We ran r2SCAN+rVV10 on a shorted capacitor of polar (Pca21) Hf0.5Zr0.5O2 (001) between W(110) electrodes (8 cation planes thick, ordered alloy, bcc W strained to fit the film, abrupt single-domain model, polarization counted from cubic fluorite, with 1/2 O added and 1/2 H added for each outermost cation at its top interface, polarized away from the top interface, planes counted from the interface that the polarization points away from) (remark: not checked against measurements) and found that its out-of-plane polar shift between the cation and anion sublattices at cation layer 1 is 0.31 Å, its out-of-plane polar shift between the cation and anion sublattices at cation layer 2 is 0.30 Å, its out-of-plane polar shift between the cation and anion sublattices at cation layer 3 is 0.31 Å, its out-of-plane polar shift between the cation and anion sublattices at cation layer 4 is 0.31 Å, its out-of-plane polar shift between the cation and anion sublattices at cation layer 5 is 0.31 Å and its out-of-plane polar shift between the cation and anion sublattices at cation layer 6 is 0.31 Å.
We ran r2SCAN+rVV10 on a wurtzite-phase Al0.75Y0.25N (0001) layer between two grounded Si-terminated NiSi2 (111) contacts (8 cation planes thick, ordered alloy with zigzag chains of the rarer cation, fluorite-type NiSi2 strained to fit the film, abrupt single-domain model, planes counted from the interface that the polarization points away from) (remark: not checked against measurements) and found that its out-of-plane polar shift between the cation and anion sublattices at cation layer 1 is 0.52 Å, its out-of-plane polar shift between the cation and anion sublattices at cation layer 2 is 0.57 Å, its out-of-plane polar shift between the cation and anion sublattices at cation layer 3 is 0.56 Å, its out-of-plane polar shift between the cation and anion sublattices at cation layer 4 is 0.56 Å, its out-of-plane polar shift between the cation and anion sublattices at cation layer 5 is 0.55 Å and its out-of-plane polar shift between the cation and anion sublattices at cation layer 6 is 0.57 Å.